First-principles data

Within ωB97M(2)//PBE0-D3(BJ), the gas-phase reaction ZnCl2 → ZnCl + Cl is found to have a reaction enthalpy Δ_rH at T = 298 K of 428.0 kJ mol⁻¹.

the gas-phase reaction Ir(iPr-amd)(C2H4)2 + NH3 → Ir(NH2)(C2H4)2 + HiPr-amd (iPr-amd: N,N'-diisopropylacetamidinato) was studied in CCSD(T)//PBE0-D3(BJ) (remark: not checked against measurements), where its reaction enthalpy ΔH_r at T = 298 K equals 150.0 kJ mol⁻¹.

Within PW6B95-D3(BJ)//ωB97X-D3(BJ), the gas-phase oxidative addition Rh(EtCp) + Si2H6 → Rh(EtCp)(SiH3)2 (remark: the same calculation in ωB97M-V missed its lab check on transition metals' reaction enthalpies; a species has a lower, rearranged form) is found to have an enthalpy change of the reaction at 298 K of -221.1 kJ mol⁻¹.

the gas-phase reaction Al(CH3CH(CH2)CH3)2(hfac) → Al(CH3CH(CH2)CH3)(CH3CHCH2)(hfac) + CH3 (hfac: hexafluoroacetylacetonate) was studied in PBE0-D3(BJ) (remark: not checked against measurements), where its reaction enthalpy Δ_rH at T = 298 K equals 259.9 kJ mol⁻¹ and its entropy of reaction at 298 K and 1 bar equals 177 J/(mol K).

the gas-phase reaction Hf(NMe2)3(OiPr) → HfH(NMe2)3 + Me2CO was studied in ωB97M-V//PBE0-D3(BJ) (remark: not checked against measurements), where its reaction enthalpy ΔH_r at T = 298 K equals 214.2 kJ mol⁻¹, its reaction free energy at 298 K and 1 bar equals 165 kJ mol⁻¹, its reaction free energy at 500 K and 1 bar equals 129 kJ mol⁻¹ and its reaction free energy at 700 K and 1 bar equals 92 kJ mol⁻¹.

the gas-phase reaction Y(OMe)3 → YH(OMe)2 + HCHO was studied in ωB97M(2)//PBE0-D3(BJ) (remark: not checked against measurements), where its reaction enthalpy ΔH_r at T = 298 K equals 263.6 kJ mol⁻¹.

Within PW6B95-D3(BJ)//ωB97X-D3(BJ), the gas-phase reaction HF + Si(OCH3)(OSiH3)3 → Si(OH)(OSiH3)3 + CH3F (second reactant: a molecular model of a methoxy group; surface modeled: silica) (remark: not checked against measurements) is found to have an enthalpy change of the reaction at 298 K of -3.3 kJ mol⁻¹.

the gas-phase reaction TiCp2HCl → TiCp2 + HCl was studied in ωB97M(2)//PBE0-D3(BJ) (remark: not checked against measurements), where its reaction enthalpy ΔH_r at T = 298 K equals 217.0 kJ mol⁻¹.

Within PW6B95-D3(BJ)//ωB97X-D3(BJ), the gas-phase ligand exchange MoCl5 + Zn(C2H5)2 → Mo(C2H5)Cl4 + Zn(C2H5)Cl (remark: not checked against measurements) is found to have an enthalpy change of the reaction at 298 K of -104.0 kJ mol⁻¹.

the abstraction MoO₂F₂(g) + CH₃(g) → MoO₂F(g) + CH₃F(g) was studied in CCSD(T)//ωB97X-D3(BJ) (remark: the same calculation in ωB97M-V missed its lab check on transition metals' reaction enthalpies), where its enthalpy change of the reaction at 298 K equals 84.9 kJ mol⁻¹.

Within CCSD(T)//ωB97X-D3(BJ), the ligand-exchange pathway from NbBr₅ + Al(C₂H₅)₃ to Nb(C₂H₅)Br₄ + Al(C₂H₅)₂Br in the gas phase (remark: not checked against measurements) is found to have an enthalpy change of the reaction at 298 K of -72.1 kJ mol⁻¹.

the gas-phase abstraction reaction of H atoms with MoOCl₄ to give MoOCl₃ and HCl was studied in r2SCAN-D4//ωB97X-D3(BJ) (remark: the same calculation in ωB97M-V missed its lab check on transition metals' reaction enthalpies), where its enthalpy change of the reaction at 298 K equals -194.6 kJ mol⁻¹.

Within CCSD(T)//PBE0-D3(BJ), the gas-phase reaction Te(OMe)2 + H2O → Te(OH)(OMe) + MeOH (remark: not checked against measurements) is found to have a reaction enthalpy ΔH_r at T = 298 K of 11.8 kJ mol⁻¹.

Within PW6B95-D3(BJ)//ωB97X-D3(BJ), the reaction Co(CH₂CHCH₂)(CO)₃(g) + SiH₃N(CH₃)₂(g) → Co(N(CH₃)₂)(CO)₃(g) + SiH₃CH₂CHCH₂(g) (ligand exchange) (remark: not checked against measurements; a ground state's spin is unsure) is found to have an enthalpy change of the reaction at 298 K of 99.9 kJ mol⁻¹.

the gas-phase reaction Zn(C2H5)(dmap) → Zn(dmap) + C2H5 (dmap: 1-dimethylamino-2-propoxide) was studied in r2SCAN+rVV10//PBE0-D3(BJ) (remark: not checked against measurements), where its reaction enthalpy Δ_rH at T = 298 K equals 264.0 kJ mol⁻¹.

Within CCSD(T)//PBE0-D3(BJ), the gas-phase reaction Ni(acac)2 → Ni(acac) + acac (acac: acetylacetonate) (remark: not checked against measurements; a ground state's spin is unsure) is found to have a reaction enthalpy Δ_rH at T = 298 K of 380.6 kJ mol⁻¹.